Computed values

rhombohedral Bi$_2$NiGaO$_6$ [#146]
functional: r2SCAN+U and HSE06
peak electromechanical coupling k² of the shear thickness mode: 7.9 %
maximum clamped-film piezoelectric constant e$_{31}$,f: 1.12 C/m2
energy-harvesting figure of merit FOM_max: 3.9 GPa